First-principles data

We ran ωB97M-V/SMD//B3LYP-D4 with 12 explicit outer waters on the aqueous [Ca(HO2)(OH)(H2O)5] complex (pentagonal bipyramidal, singlet, ligand bound by 1 OH, protonated at coordinated O; ligand, in any protonation state: peroxide) and found that its total intrinsic atomic orbital charge on the outer waters is -0.03 e.

We ran ωB97M-V/SMD//B3LYP-D4 with 12 explicit outer waters on aqueous [In(NH3)3(H2O)3]³⁺ (octahedral, singlet) and found that its total intrinsic atomic orbital charge on the outer waters is 0.57 e.

When the aqueous [Ni(SO3)(H2O)5] complex (octahedral, triplet, ligand bound by 1 O; ligand, in any protonation state: sulfite) is calculated with ωB97M-V/SMD//B3LYP-D4 with 12 explicit outer waters, the total intrinsic atomic orbital charge on the outer waters is 0.04 e.

When aqueous [MoO3(C2H5O2)]⁻ (trigonal bipyramidal, singlet, ligand bound by 1 alcohol O and 1 alcohol OH, protonated at coordinated alcohol O; ligand, in any protonation state: ethylene glycol) is calculated with ωB97M-V/SMD//B3LYP-D4 with 12 explicit outer waters, the total intrinsic atomic orbital charge on the outer waters is -0.30 e.

When aqueous [In(C2H8N2)2(H2O)2]³⁺ (octahedral, singlet, ligand bound by 4 amine N; ligand, in any protonation state: ethylenediamine) is calculated with ωB97M-V/SMD//B3LYP-D4 with 12 explicit outer waters, the total intrinsic atomic orbital charge on the outer waters is 0.50 e.

We ran ωB97M-V/SMD//B3LYP-D4 with 12 explicit outer waters on the aqueous [MoO(NH3)(OH)3(H2O)] complex (octahedral, spin multiplicity 2) and found that its total intrinsic atomic orbital charge on the outer waters is -0.09 e.

We ran ωB97M-V/SMD//B3LYP-D4 with 12 explicit outer waters on [Bi(NH3)(OH)(H2O)4]²⁺ dissolved in water (S = 0 state in an octahedral environment) and found that its total intrinsic atomic orbital charge on the outer waters is 0.37 e.

When the aqueous [MoO(O2)2(H2O)2] complex (pentagonal bipyramidal, singlet, ligand bound by 4 O; ligand, in any protonation state: peroxide) is calculated with ωB97M-V/SMD//B3LYP-D4 with 12 explicit outer waters, the total intrinsic atomic orbital charge on the outer waters is 0.24 e.

When [In(C2HO4)(H2O)6]²⁺ dissolved in water (pentagonal bipyramidal, singlet, ligand bound by 1 carboxyl O, protonated at carboxyl O; ligand, in any protonation state: oxalate) is calculated with ωB97M-V/SMD//B3LYP-D4 with 12 explicit outer waters, the total intrinsic atomic orbital charge on the outer waters is 0.83 e.

When the aqueous species CuF3(OH)(H2O)²⁻ (square pyramidal, doublet) is calculated with ωB97M-V/SMD//B3LYP-D4 with 12 explicit outer waters, the total intrinsic atomic orbital charge on the outer waters is -0.66 e.

When aqueous [Sn(NH3)2(H2O)2]²⁺ (seesaw, singlet) is calculated with ωB97M-V/SMD//B3LYP-D4 with 12 explicit outer waters, the total intrinsic atomic orbital charge on the outer waters is 0.38 e.

We ran ωB97M-V/SMD//B3LYP-D4 with 12 explicit outer waters on aqueous [Al(HP2O7)(OH)(H2O)3]⁻ (octahedral, singlet, ligand bound by 2 phosphoryl O, protonated at phosphoryl O; ligand, in any protonation state: pyrophosphate) and found that its total intrinsic atomic orbital charge on the outer waters is -0.17 e.

When aqueous [TiOF(OH)3]²⁻ (square pyramidal, singlet) is calculated with ωB97M-V/SMD//B3LYP-D4 with 12 explicit outer waters, the total intrinsic atomic orbital charge on the outer waters is -0.59 e.

We ran ωB97M-V/SMD//B3LYP-D4 with 12 explicit outer waters on [Zn(H2PO2)(H2O)5]+ in aqueous media (octahedral, singlet, ligand bound by 1 O; ligand, in any protonation state: hypophosphite) and found that its total intrinsic atomic orbital charge on the outer waters is 0.14 e.

We ran ωB97M-V/SMD//B3LYP-D4 with 12 explicit outer waters on the aqueous species TiO(C2H4NO2)(OH)3(H2O)²⁻ (octahedral, singlet, ligand bound by 1 amine N; ligand, in any protonation state: glycinate) and found that its total intrinsic atomic orbital charge on the outer waters is -0.83 e.

When aqueous [Cu(C2HO4)(H2O)5]⁺ (octahedral, doublet, ligand bound by 1 carboxyl O, protonated at carboxyl O; ligand, in any protonation state: oxalate) is calculated with ωB97M-V/SMD//B3LYP-D4 with 12 explicit outer waters, the total intrinsic atomic orbital charge on the outer waters is 0.35 e.

We ran ωB97M-V/SMD//B3LYP-D4 with 12 explicit outer waters on aqueous [WCl6]⁻ (octahedral, doublet) and found that its total intrinsic atomic orbital charge on the outer waters is -0.08 e.

We ran ωB97M-V/SMD//B3LYP-D4 with 12 explicit outer waters on [Bi(C6H4O2)(H2O)3]+ in aqueous media (roughly square pyramidal, singlet, ligand bound by 2 phenolic O; ligand, in any protonation state: catecholate) and found that its total intrinsic atomic orbital charge on the outer waters is 0.20 e.

We ran ωB97M-V/SMD//B3LYP-D4 with 12 explicit outer waters on the aqueous [Bi(C6H5N3)(H2O)7]³⁺ ion (dodecahedral, singlet, ligand bound by 1 ring N, protonated at ring N; ligand, in any protonation state: benzotriazole) and found that its total intrinsic atomic orbital charge on the outer waters is 0.58 e.

When aqueous [Mn(C2H2N3)(H2O)5]⁺ (octahedral, sextet, ligand bound by 1 ring N; ligand, in any protonation state: 1,2,4-triazole) is calculated with ωB97M-V/SMD//B3LYP-D4 with 12 explicit outer waters, the total intrinsic atomic orbital charge on the outer waters is 0.39 e.

We ran ωB97M-V/SMD//B3LYP-D4 with 12 explicit outer waters on [Ni(C3H3NS)(H2O)5]²⁺ dissolved in water (octahedral, triplet, ligand bound by 1 ring N; ligand, in any protonation state: thiazole) and found that its total intrinsic atomic orbital charge on the outer waters is 0.50 e.

When [Ga(NH3)3(OH)(H2O)2]²⁺ dissolved in water (S = 0 state in an octahedral environment) is calculated with ωB97M-V/SMD//B3LYP-D4 with 12 explicit outer waters, the total intrinsic atomic orbital charge on the outer waters is 0.29 e.

When aqueous [NiCl2(OH)(H2O)3]⁻ (octahedral, triplet) is calculated with ωB97M-V/SMD//B3LYP-D4 with 12 explicit outer waters, the total intrinsic atomic orbital charge on the outer waters is -0.21 e.

We ran ωB97M-V/SMD//B3LYP-D4 with 12 explicit outer waters on [Si(C2O4)2(OH)(H2O)]⁻ dissolved in water (octahedral, singlet, ligand bound by 4 carboxyl O; ligand, in any protonation state: oxalate) and found that its total intrinsic atomic orbital charge on the outer waters is 0.06 e.